DFT-HSE06 run on AgCoO2 (silver cobaltite) [#166], uniaxial strain ε = +1.5% along [0001] (remark: doubtful: the step to a band edge, which was taken from another method's bands, may not hold here) finished: calculated min. direct gap = 3.280 eV
PET-MAD-S 1.6 (machine-learned potential) run on Pb2SSe [P4/nmm], +0.75% biaxial strain in the (001) plane finished: volume per atom = 29 A^3/atom
DFT-PBE run on NaLi7O4 [Cm], +0.5% biaxial strain in the (010) plane finished: calculated VBM–CBM gap = 4.3 eV
DFT-PBE run on shandite-type Co3Sn2S2, collinear AFM, moments changing sign from one (0001) plane to the next (remark: doubtful: it includes the strain energy of another functional's geometry) finished: ΔE vs. the FM-initialized calculation = 12.25 meV per Co atom
GW (G₀W₀@PBE) run on wurtzite carborundum, ε_biax = +1.6% in the (10-10) plane finished: calculated min. direct gap = 4.898 eV; vs experiment: unstrained SiC (3C, F-43m): smallest direct gap = 6.0 eV (298 K)
r²SCAN+rVV10 run on GaTe, sheet finished: average electron effective mass = 0.28 mₑ
DFT-PBE run on TaCdSe2 [#187] finished: ρ_calc = 7.787 g/cm3, average nearest-neighbour interatomic distance = 2.711 angstrom, unit-cell edge length a = 3.427 angstrom, lattice parameter c = 9.463 angstrom, mean Cd-site bond distance (CN = 8) = 3.332 angstrom
PET-MAD-S 1.6 (machine-learned potential) run on TiMoRu2 [P4/mmm] finished: Hill shear modulus = 72.31 GPa, polycrystalline Young's modulus (Hill) = 192.9 GPa, second-order elastic constant C11 = 306.9 GPa, second-order elastic constant C12 = 94.51 GPa, second-order elastic constant C13 = 163.7 GPa, second-order elastic constant C33 = 288.7 GPa
HSE06@PBE run on GeSb2SeTe3, nanosheet, under an in-plane biaxial strain of +4% finished: calculated VBM–CBM gap = 0.8 eV
LAK run on CoNi3W8 [#221] finished: net magnetization = 0.3 μB/atom
CHGNet 0.3.0 (machine-learned potential) run on KO3Br [#160], ε_biax = -2% in the (0001) plane finished: E_strained − E_unstrained = 1.360 meV/atom, ⟨σ_∥⟩ (tension positive) = -0.643 GPa
SevenNet-l3i5 (machine-learned potential) run on ordered PtGe0.5Si0.5 [#31], +2% (010) biaxial strain, out-of-plane dimension fixed finished: E_strained − E_unstrained = 12.22 meV/atom, ⟨σ_∥⟩ (tension positive) = 5.653 GPa
DFT-r2SCAN run on NiFe [#166] (remark: doubtful: it includes the strain energy of another functional's geometry) finished: energy relative to the P4/mmm phase = 106.8 meV/atom
DFT-PBEsol run on pentlandite nonacobalt octasulfide, ε_biax = +0.75% in the (110) plane finished: electronic density of states near the Fermi level (within about 0.4 eV) = 0.407 states/eV per atom, E_strained − E_unstrained = 1.099 meV/atom, ⟨σ_∥⟩ (tension positive) = 1.909 GPa
PBE+D3(BJ) run on CdSnCu2Se4 [#5] finished: mean Se-site bond distance (CN = 4) = 2.687 angstrom
DFT-PBEsol run on ordered AlP0.5As0.5 [#160] finished: second-order elastic constant C13 = 42.21 GPa, second-order elastic constant C33 = 153.4 GPa, second-order elastic constant C44 = 37.41 GPa
MACE-MPA-0 (machine-learned potential) run on ordered In0.6Al0.4As0.4Sb0.6 [#44], ε_biax = -1.5% in the (001) plane finished: volume per atom = 30 A^3/atom
DFT-PBE run on CoRuAl2 [#123], uniaxial strain ε = -3% along [001] finished: electronic density of states near the Fermi level (within about 0.2 eV) = 0.629 states/eV per atom, mean Fermi speed = 3.511 10⁵ m/s, E_strained − E_unstrained = 9.444 meV/atom, uniaxial stress (+ tensile, − compressive) = -7.913 GPa
DFT-PBE run on BaPbRu2O6 [Imm2] finished: net magnetization = 0.4 μB/atom
HSEsol run on WTe2 (tungsten(IV) telluride), nanosheet finished: calculated min. direct gap = 1.435 eV
DFT-PBE run on ordered HfS1.5Se0.5, nanosheet, uniaxially strained in-plane by +0.75%, normal to a shortest lattice vector finished: E_strained − E_unstrained = 0.459 meV/atom, uniaxial stress (tension positive) = 0.554 N/m
DFT-PBEsol run on VO2 (vanadium(IV) oxide) [#139], +1% (100) biaxial strain, out-of-plane dimension fixed finished: electronic density of states near the Fermi level (within about 0.4 eV) = 0.513 states/eV per atom, electron spin polarization in an energy window around E_F = 48.52 %, largest on-site spin moment = 0.726 μ_B, E_strained − E_unstrained = 2.529 meV/atom, ⟨σ_∥⟩ (tension positive) = 1.853 GPa
HSE06@PBE run on BaCaMgTeO6 [#216], keeping the BaSrMgTeO6 lattice finished: calculated min. direct gap = 3.986 eV
PBE+D3(BJ) run on In2BAs3 [#156] finished: volume per atom = 24 A^3/atom
DFT-PBEsol run on ScAl2 [#227], keeping the DyAl2 lattice (remark: doubtful) finished: average nearest-neighbour interatomic distance = 2.913 angstrom, mean Sc-site bond distance (CN = 16) = 3.266 angstrom
PBEsol+U run on SrZr3O6 [P4/mmm] finished: electronic density of states near the Fermi level (within about 0.2 eV) = 0.540 states/eV per atom
DFT-PBE run on rock-salt InSe [Fm-3m] finished: ΔH_f = -0.4 eV atom⁻¹; vs experiment: InSe (rhombohedral, R3m): formation enthalpy = -118 kJ/mol (298 K)
DFT-PBE run on ordered Ge0.5Si0.5O2 [#65], +3% [010]/[100] shear strain finished: E_strained − E_unstrained = 2.135 meV/atom, shear stress τ = 2.521 GPa
MACE-MPA-0 (machine-learned potential) run on ZrSiC2 [#186] finished: volume per atom = 14 A^3/atom
rSCAN run on MoC2 [#180] finished: electronic density of states near the Fermi level (within about 0.2 eV) = 0.358 states/eV per atom
DFT-PBE run on trigonal Te [P3121] finished: calculated min. direct gap = 0.191 eV; vs experiment: band gap = 0.33 eV (hexagonal)
DFT-PBEsol run on Ag5In4Sn [Cm] finished: volume per atom = 21 A^3/atom